crystal	symmetry	theory	result
Ce3Ag4Sn4	Immm	r2SCAN	calculated E_gap with SO coupling 0.00 eV
cubic CoSbSe	P2_13	r2SCAN	average QTAIM atomic volume of Co 12.2 Å^3; average QTAIM atomic volume of Sb 21.1 Å^3; average QTAIM atomic volume of Se 20.9 Å^3
triclinic C14H34N4O4	P-1	r2SCAN+rVV10	mean atoms-in-molecules (AIM) charge on C 0.38 e; mean atoms-in-molecules (AIM) charge on H 0.15 e; mean atoms-in-molecules (AIM) charge on O -1.24 e; mean atoms-in-molecules (AIM) charge on N -1.34 e
tetragonal PdRhTi2	P4/mmm	r2SCAN	3d-projected electron count per Ti site in the occupied bands 2.8; Ti 3d-band center vs. EF (occupied states) -2.07 eV; 4d-projected electron count per Rh site in the occupied bands 8.3; Rh 4d-band center vs. EF (occupied states) -3.06 eV; 4d-projected electron count per Pd site in the occupied bands 9.2; Pd 4d-band center vs. EF (occupied states) -4.10 eV
NbAlB4	Immm	r2SCAN	volume-normalized absorption cross section of a small nanosphere in water (400–700 nm) 15 μm²/μm³; volume-normalized absorption cross section of a small nanosphere in water (700–1350 nm) 6.2 μm²/μm³
Y3Al2Sn4	C2/m	r2SCAN	elastic modulus c11 97.0 GPa; elastic modulus c12 36.1 GPa; elastic modulus c13 30.4 GPa; elastic modulus c22 104 GPa; elastic modulus c23 62.4 GPa; elastic modulus c33 92.0 GPa
monoclinic PuBaK2O4	P2/m	r2SCAN shifted to the HSE06 gap	refractive index n (λ → ∞) 1.84; ε∞ 3.38; real refractive index (589 nm) 1.87; long-wavelength birefringence 0.153; Δn at 589 nm 0.172; Abbe's number 31
monoclinic Ta2O5	C2	r2SCAN	mean atoms-in-molecules (AIM) charge on Ta 2.94 e; mean atoms-in-molecules (AIM) charge on O -1.18 e